DFT results

formula & symmetry & system & functional & remark & electron affinity [eV] \\
\hline
ordered Sn$_{0.8}$Ge$_{0.2}$S$_{0.6}$Te$_{0.4}$ & R3m, rhombohedral & (010) face, slab thickness = 6.2 Å & LDA & - & 4.3 \\
orthorhombic Ag2SO4 & Fddd & (010) surface, 8.5 Å film & HSE06@PBE & - & 4.5 \\
AlTaO4 & Pbcn & (010) surface, 5.6 Å film & AM05 & - & 3.0 \\
Sc$_2$TiSiO$_7$ & Cm, monoclinic & (010) face, slab thickness = 8.6 Å & LDA & - & 2.8 \\
wurtzite aluminum phosphide & - & (11$\bar{2}$0) face, slab thickness = 7.7 Å & r2SCAN+D3(BJ) & - & 3.9 \\
InSbSe3 & R3m & sheet, 1 layer & r2SCAN+D4 & doubtful & 5.1 \\
Li$_2$LuCl$_5$ & I4/m, tetragonal & (100) face, slab thickness = 8.1 Å & RPBE & - & 3.8 \\
MgZnO2 & P3m1 & (11-20) surface, 4.9 Å film & HSE06@PBE & - & 3.3 \\